α-cristobalite SiO2(101) surface with a coverage of 4.9 F/nm², etch step (*O)SiF3 + HF(g) → *OH + SiF4(g) (HF breaking the last Si-O back bond; once the site has reacted with 2 HF), lateral cell size: 1.63 nm²
functional: rev-vdW-DF2//r²SCAN+rVV10
remark: r2SCAN+rVV10 missed its lab check on barriers
E(TS) − E(adsorbed reactants): 1.20 eV
ΔE‡ measured from the separated reactants: 0.88 eV
reverse activation energy relative to the adsorbed products: 1.29 eV
ΔE_overall (maximum of later-state minus earlier-state energy, incl. desorption): 1.20 eV

H-terminated Si(001)-(2×1), reaction H* + H* → H2(g) (recombinative desorption) at facing atoms of two dimer rows (Ge-H and Ge-H), 2.36 nm² simulation cell
functional: HSE06-D3(BJ)//r²SCAN+rVV10 with a ωB97M-V cluster correction
remark: r2SCAN+rVV10 missed its lab check on barriers; the path was followed in a higher electronic state
barrier height: 2.68 eV

Si(100)-(2×1), with one H on each dimer atom, reaction Si-H* + SiH3Cl → Si-SiH3* + HCl, 1.18 nm² cell
functional: ωB97M-V//r²SCAN+rVV10
remark: r2SCAN+rVV10 missed its lab check on barriers
E_TS − E_IS, with the adsorbed state as initial state (IS): 2.00 eV
transition-state energy referenced to the reactants at infinite separation: 1.66 eV

β-Si3N4(0001) terminated with 6.0 NH2/nm² and 6.0 NH/nm², etch step (*N)2SiF2 + H(g) → (*N)SiHF2 + *N• (H• breaking the Si-N back bond, from the Si side; once the site has reacted with 1 HF; the site also has a dative bond to *NH2), in-plane supercell area: 1.50 nm2
functional: rev-vdW-DF2//r²SCAN+rVV10
remark: r2SCAN+rVV10 missed its lab check on barriers; a lower path may exist; semilocal DFT tends to lower or remove radicals' barriers
forward activation barrier starting from the adsorbed reactant: 0.27 eV
energy of the TS referenced to the separated reactants: 0.03 eV
reverse activation barrier, E_a,rev: 0.02 eV
overall activation energy, taken as the largest climb from any state to a later one: 0.27 eV

OH-terminated amorphous HfO2 (6.7 OH nm⁻²), reaction BuCCH → C6H9* + H* (by C-H scission; BuCCH = 1-hexyne), 1.19 nm² periodic slab model
functional: optB88-vdW//r²SCAN+rVV10
remark: r2SCAN+rVV10 missed its lab check on barriers; one patch of a glass that a learned potential made
E_TS − E_IS, with the adsorbed state as initial state (IS): 1.11 eV
transition-state energy referenced to the reactants at infinite separation: 0.03 eV